Compound	Symmetry	Functional	Largest longitudinal e [C/m²]	Largest longitudinal d [pC/N]	Largest shear d [pC/N]	Size of hydrostatic d [pC/N]	Largest longitudinal g [mV m/N]	Largest thickness coupling k2 [%]
AgAuAl<sub>2</sub>O<sub>4</sub>	P-6m2	DFT-r2SCAN	0.04	0.2	0.4	0.0	1.7	0.0